Simulation summary

According to SevenNet-0 (machine-learned potential), tetragonal ordered In₀.₂₅Ga₀.₂₅Al₀.₅Sb (I4̄2m, #121) has a shear modulus (Hill average) of 14.57 GPa, a Young's modulus (Hill average) of 39.26 GPa, a highest zone-centre vibration of the computed cell of 289.1 cm⁻¹, an energy of mixing from GaAlSb2 and InAlSb2 in the P-4m2 structure of 0.112 meV/atom, a Poisson's ratio (Hill average) of 0.347 and a Vickers hardness (empirical estimate) of 2.200 GPa.
At the DFT-r2SCAN level, rhombohedral ScInO₃ (R32, #155) shows a shear modulus (Hill average) of 75.48 GPa, a Young's modulus (Hill average) of 199.2 GPa, an elastic constant C11 of 308.1 GPa, an elastic constant C12 of 157.7 GPa, an elastic constant C13 of 123.0 GPa and an elastic constant C33 of 248.9 GPa.
At the DFT-PBEsol level, monoclinic Si₅C₃Ge₂ (C2, #5) shows a shear modulus (Hill average) of 106.3 GPa, a Young's modulus (Hill average) of 256.1 GPa, a Poisson's ratio (Hill average) of 0.204, a Vickers hardness (empirical estimate) of 16.06 GPa and a longitudinal speed of sound in a polycrystal of 8.627 km/s.
According to PET-MAD-S 1.6 (machine-learned potential), trigonal BeZn₂S₃ (P3m1, #156) has a shear modulus (Hill average) of 41.40 GPa, a Young's modulus (Hill average) of 106.0 GPa, an elastic constant C11 of 139.4 GPa, an elastic constant C12 of 51.95 GPa, an elastic constant C13 of 43.41 GPa and an elastic constant C33 of 167.0 GPa.
At the GFN1-xTB (tight binding) level, trigonal Sn₃Si₅Ge₄ (P31m, #157) shows a shear modulus (Hill average) of 27.09 GPa, a Young's modulus (Hill average) of 71.62 GPa, a highest zone-centre vibration of the computed cell of 370.4 cm⁻¹, an energy of mixing from SnGe3 and SnSi3 in the P3m1 structure of -52.67 meV/atom, a Poisson's ratio (Hill average) of 0.322 and a Vickers hardness (empirical estimate) of 4.091 GPa.
At the MACE-MPA-0 (machine-learned potential) level, InGa2B2P5 (I-4m2) shows a shear modulus (Hill average) of 36.93 GPa, a Young's modulus (Hill average) of 97.04 GPa, an elastic constant C11 of 136.0 GPa, an elastic constant C12 of 35.93 GPa, an elastic constant C13 of 74.43 GPa and an elastic constant C33 of 161.4 GPa.
According to DFT-PBEsol, trigonal ordered Cd₀.₇₅Hg₀.₂₅S₀.₇₅Se₀.₂₅ (P3m1, #156) has a shear modulus (Hill average) of 16.18 GPa, a Young's modulus (Hill average) of 44.44 GPa, an elastic constant C11 of 81.82 GPa and an elastic constant C12 of 50.54 GPa.
According to DFT-r2SCAN, tetragonal CaSn₃SeS₃ (P4/mmm, #123) has a shear modulus (Hill average) of 31.78 GPa, a Young's modulus (Hill average) of 80.51 GPa, a highest zone-centre vibration of the computed cell of 216.8 cm⁻¹ and an energy of mixing from CaSn3Se4 and CaSn3S4 in the Pm-3m structure of 12.86 meV/atom.
At the PET-OMat-S (machine-learned potential) level, orthorhombic RuPt₂NiAl₄ (Pmmm, #47) shows a shear modulus (Hill average) of 62.78 GPa, a Young's modulus (Hill average) of 168.9 GPa, a Poisson's ratio (Hill average) of 0.345, a longitudinal speed of sound in a polycrystal of 5.160 km/s, a transverse speed of sound in a polycrystal of 2.510 km/s and an elastic Debye temperature of 350.9 K.
According to EAM (force field), monoclinic FeMo₂Ni₂ (C2/m, #12) (remark: not the ground state) has a shear modulus (Hill average) of 65.45 GPa, a Young's modulus (Hill average) of 171.7 GPa, a highest zone-centre vibration of the computed cell of 271.7 cm⁻¹, an energy of mixing from Fe3Ni2 and Mo3Ni2 in the C2/m structure of -4.310 meV/atom, a Poisson's ratio (Hill average) of 0.312 and a longitudinal speed of sound in a polycrystal of 5.127 km/s.
According to MACE-MPA-0 (machine-learned potential), Fe2CoNi (I-4m2) has a shear modulus (Hill average) of 40.63 GPa, a Young's modulus (Hill average) of 112.9 GPa, an elastic constant C11 of 186.2 GPa, an elastic constant C12 of 185.6 GPa, an elastic constant C13 of 136.9 GPa and an elastic constant C33 of 234.4 GPa.
According to PET-MAD-S 1.6 (machine-learned potential), trigonal Zn₅CdSe₃Te₃ (P31m, #157) has a shear modulus (Hill average) of 22.88 GPa, a Young's modulus (Hill average) of 59.62 GPa, a highest zone-centre vibration of the computed cell of 206.2 cm⁻¹ and an energy of mixing from Cd2SeTe and Zn2SeTe in the P3m1 structure of -8.431 meV/atom.
According to SevenNet-l3i5 (machine-learned potential), tetragonal GdRuPdSi₂ (I4̄m2, #119) has a shear modulus (Hill average) of 44.46 GPa, a Young's modulus (Hill average) of 121.0 GPa, an elastic constant C11 of 192.2 GPa, an elastic constant C12 of 123.2 GPa, an elastic constant C13 of 115.8 GPa and an elastic constant C33 of 208.6 GPa.
At the PET-OMat-S+D3(BJ) (machine-learned potential) level, monoclinic BiSbSeTe₂ (P2/m, #10) shows a shear modulus (Hill average) of 17.05 GPa, a Young's modulus (Hill average) of 44.06 GPa and a Poisson's ratio (Hill average) of 0.292.
According to MACE-MPA-0+D3(BJ) (machine-learned potential), hexagonal NaLi₂Sb (P6₃mc, #186) has a shear modulus (Hill average) of 20.18 GPa, a Young's modulus (Hill average) of 49.98 GPa, a highest zone-centre vibration of the computed cell of 364.2 cm⁻¹, an energy of mixing from Na3Sb and Li3Sb in the P63/mmc structure of 31.48 meV/atom, a Poisson's ratio (Hill average) of 0.238 and a longitudinal speed of sound in a polycrystal of 4.378 km/s.
At the PBE+D3(BJ) level, monoclinic ordered Hf₀.₅Zr₀.₅S₀.₅Se₁.₅ (Pm, #6) shows a shear modulus (Hill average) of 26.74 GPa and a Young's modulus (Hill average) of 64.62 GPa.